First-principles data

Crystal & Space group & System & Method & Remark & Result \\
\hline
Si(100)-(2×1) slab fully H-capped at the dimers, one H per dimer atom & - & etch step (*Si)2(*SiH)SiF + HF(g) + H2O(g) → (*Si)(*SiH)SiF2 + *SiH + H2O(g) (HF breaking the Si-Si back bond, with H2O as the proton's relay), 1.18 nm² surface cell & ωB97M-V//r2SCAN+rVV10 with a CCSD(T) cluster correction & r2SCAN+rVV10 missed its lab check on barriers; a higher saddle may lie on the way; the saddle covers only a later part of the step; the saddle covers only part of the step & transition-state energy relative to the adsorbed products 1.90 eV \\
Hf2PdSb3 & P-4m2 & r2SCAN structure & GGA-PBEsol & - & G/A (ballistic) across (001) 0.194 ×10¹⁵ S/m²; G/A (ballistic) across (100) 0.474 ×10¹⁵ S/m²; G/A (ballistic) across (110) 0.416 ×10¹⁵ S/m²; G/A (ballistic) across (101) 0.447 ×10¹⁵ S/m²; G/A (ballistic) across (111) 0.407 ×10¹⁵ S/m² \\
a free-standing (001) film of 6 cation layers cut from polar orthorhombic (Pca21) HfO2 & - & polar axis c, with 1 × (F⁻ added on the positive face and H⁺ added on the negative face) per 26 Å² cell & HSE06 on r2SCAN+rVV10 geometries & not checked against measurements & E$_{surf}$ (mean of both faces, relative to the crystal and free HF at 0 K) 1.19 J m⁻²; E − E$_{ref}$ (ref.: bulk monoclinic P21/c with isolated HF at 0 K) 397.9 meV per cation; relative energy of the parent bulk polymorph, referenced to bulk monoclinic P21/c 72.4 meV per cation \\
4H-SiC & P63mc & N on C's site next to interstitial N, 4H polytype, charge +1, spin 1/2, on the quasi-cubic site of C, about Cs symmetry, nucleus: Si with 2 N at 1.67 to 1.85 Å and 2 C at 1.86 Å, 2.45 Å from the atom with the most spin & PBEsol on HSE06 geometries & - & ∫(ρ↑ − ρ↓) dV over the atom's Voronoi cell 0.033 electrons \\
clean TiN(100) slab & - & O atom (bonded to C; one of 2 alike) of intact adsorbed CoCp(CO)2, areal coverage of 0.86 per square nanometer & RPBE ΔSCF on r2SCAN+rVV10 geometries & not checked against measurements; partly dissociated, with a bond stretched by over 18% & core-level O 1s binding-energy shift (relative to O bonded to C in gaseous CoCp(CO)2, after adding the adsorbate-free surface's work function) -4.05 eV \\
D022 NbPd$_3$ & - & after r2SCAN structural relaxation & r2SCAN + SOC & - & v$_F$ (Fermi-surface average) 5.57 ×10⁵ m/s \\
gallium phosphide (GaP) & - & substitutional O on the P site, charge 0, spin 1/2, about C3v symmetry, nucleus: Ga with 1 O at 2.00 Å and 3 P at 2.36 to 2.40 Å, 3.74 Å from the atom with the most spin, mean of 3 alike & PBEsol on HSE06 geometries & the isotropic part lacks core polarization & ⁶⁹Ga isotropic hyperfine coupling 89.6 MHz; Ga-69 dipolar hyperfine constant A$_{dip}$ (A∥ = A$_{iso}$ + 2A_dip) 6.99 MHz \\
the gas-phase dissociative electron attachment e⁻ + MoMeCl4 → MoMeCl3 + Cl⁻ & - & - & CCSD(T)//ωB97X-D3(BJ) & not checked against measurements; some of this molecule's thresholds have a large triples correction & thermodynamic threshold energy at 0 K -1.38 eV \\
Ge(100)-(2×1) slab fully Br-capped at the dimers, one Br per dimer atom & - & etch step (*Ge)2(*GeBr)GeBr → the surface without it + GeBr2(g) (GeBr2 leaving, with its neighbour's Br), 1.28 nm² surface cell & r2SCAN+rVV10 & this method missed its lab check on barriers; for the first to leave a perfect terrace & activation energy barrier 3.08 eV; transition-state energy relative to the adsorbed products 0.14 eV; overall activation energy with desorption included, taken as the largest climb from any state to a later one 3.81 eV \\
removal of one neutral oxygen atom from a free, rearranged CoOBr$_2$⁺ ion to leave CoBr$_2$⁺ & - & - & ωB97M-V//ωB97X-D3(BJ) & not checked against measurements; unsure, as CCSD(T) disagrees; a ground state's spin is unsure & ΔE of dissociation at 0 K 2.78 eV \\
O vacancy near the amorphous HfO$_2$/amorphous InGa$_3$Zn$_2$O$_8$ interface & - & at a depth of 5.0 Å in amorphous InGa$_3$Zn$_2$O$_8$ from interface 1, with 2 Ga and 1 Zn nearest neighbors & r²SCAN & one site in one model; a metastable level in HSE06; the glass itself may hold the carrier; the same calculation in HSE06 missed its lab check & +1/0 trap level above the valence band edge of amorphous InGa$_3$Zn$_2$O$_8$ 1.58 eV \\
fragmentation of surface-bound Mo(cyclo[CCHCHCHCHCH]) into Mo and cyclo[CCHCHCHCHCH] adsorbates on silicon-terminated Mo$_3$Si(110) & - & - & optB88-vdW//rev-vdW-DF2 & the same calculation in rev-vdW-DF2 missed its lab check; no saddle was found on the path; the top lies below the separated reactants or products & top of the proposed energy profile, referenced to the adsorbed reactant 1.37 eV \\
CoCl$_2$ (10$\bar{1}$4) surface & - & top Co atom (originally bonded to 5 Cl) carrying 2 Br (the surface has 2 Cl fewer), 1.49 nm² surface cell & r2SCAN+rVV10 & - & Bader charge of the Co atom 1.15 e; sum of the Bader charges of the ligands -1.06 e; outward movement of the Co atom 0.03 Å; shortest bond length between the Co atom and the surface 2.31 Å; number of surface bonds retained by the Co atom 3 \\
amorphous SiO$_2$ surface bearing 4.1 OH groups per nm² & - & HfI4 adsorbed on a full inhibitor layer of (dimethylamino)trimethylsilane (bound by SiMe3(NMe2) + H* → SiC3H9* + C2H7N; 2.8 per nm²), 1.45 nm² supercell & r2SCAN+rVV10 & not checked against measurements; one patch of a glass that a learned potential made; the slab has a lower form & adsorption energy of the intact molecule, negative when bound -0.44 eV \\
the reaction CoCp(CO)2* → Co(cyclo[CCHCHCHCH])(CO)2* + H* on Al/Co-terminated CoAl(110) & - & - & RPBE//rev-vdW-DF2 & this method puts whole depositions too far uphill; the program warned about an electronic state & surface reaction energy ΔE, each adsorbate in its own cell -0.07 eV \\
gas-phase dissociative ionization e⁻ + HfCl(NMe2)3 → HfCl(NMe2)2⁺ + NMe2 + 2 e⁻ & - & - & ωB97M-V//ωB97X-D3(BJ) & not checked against measurements & thermodynamic threshold energy at 0 K 10.19 eV \\